Computed values

manganese cobalt nickel selenide (MnCoNiSe3), P incorporated on the Se sublattice (P_Se) (next to 2 Mn and 3 Ni) in a sheet, sublattice concentration 1/18 / DFT-r2SCAN (remark: doubtful) / mean dopant–neighbour distance over the 5 closest atoms 2.328 angstrom